Calculated properties

According to r²SCAN+rVV10, the etch step (*O)3SiH + HF(g) + H2O(g) → (*O)3SiF + H2(g) + H2O(g) (HF replacing H, with H2O as the proton's relay) on α-cristobalite SiO₂ cut along the (101) plane and hydroxylated to 4.9 Q³ Si–OH groups per nm² (cell area 1.63 nm²) (remark: this method missed its lab check on barriers) has a barrier height ΔE‡ above the adsorbed pre-reaction complex of 1.26 eV, an energy of the transition state with respect to the infinitely separated reactants of -0.11 eV and a backward barrier from the surface-bound products of 2.16 eV.